crystal	space group	lab value	functional	bulk modulus B0 [GPa]
Zr₆Zn₂P	P-62m	-	PBEsol	119
Ta₃Nb₃Pt₂	R32	-	SevenNet-0 (machine-learned potential)	201
Rb₂RuBr₆	Fm-3m	-	PBEsol	14
Al₃Se₂S₂	C2/m	-	HSE06	66
CaSiF₆	Fm-3m	-	PBEsol	67
Ba₂SrO₃	Cmcm	-	rigid-ion Morse (force field)	60
BaSrAlNbO6	F-43m	-	vdW-DF3-opt1	177
TaAs2	P-1	-	r2SCAN	144
NbPtGa	F-43m	-	PBEsol	184
CoAl₂	Cmcm	-	HSE12s	155
Mn	Fm-3m	Mn (α, I-43m): bulk modulus 120 GPa	LDA	334
TlGa₂AlAs₄	I-42m	-	BEEF-vdW	53
Pd₁₀ZnIn	C2/m	-	MACE-MPA-0 (machine-learned potential)	145
Na₂CdSnTe₄	I-4	-	MACE-MPA-0 (machine-learned potential)	17
CdBeSSe	P-4m2	-	PET-MAD-S 1.6 (machine-learned potential)	68
CaB₂C₂	I4/mcm	-	PET-OMAD-S (machine-learned potential)	141
V₇Pt	Im-3m	-	MACE-MPA-0 (machine-learned potential)	210
BaSrAs2	P-6m2	-	PBEsol	39
TaV₂N₃	P6₃mc	-	PBEsol	254
In₃Ga₃S₃TeSe₂	P31m	-	rVV10	29
Zn₃CdO₄	P-43m	-	PET-MAD-S 1.6 (machine-learned potential)	136
Zr₂Co₂Au	Immm	-	PBEsol	167
Ti2RhSi2	P4/mbm	-	PET-OMat-S (machine-learned potential)	168
KIrS2	P63/mmc	-	PET-OMAD-S (machine-learned potential)	71
MgHg3SeTe3	R3m	-	SOGGA	43
CdSnO₃	R3c	CdSnO3 (phase not stated): bulk modulus 185 GPa	MACE-MPA-0 (machine-learned potential)	147
Mo₃In	P4/mmm	-	PBEsol	185
B₅N₂As₃	Imm2	-	PET-MAD-S 1.6 (machine-learned potential)	193
ScRhNiLi	F-43m	-	PET-OMat-S (machine-learned potential)	103
Sr2SbI	R-3m	-	PBEsol	24
Pb₄Zn₂S₃Se₃	C2/m	-	MACE-MPA-0 (machine-learned potential)	29
Ta₂MoVC₄	Pmm2	-	SevenNet-l3i5 (machine-learned potential)	232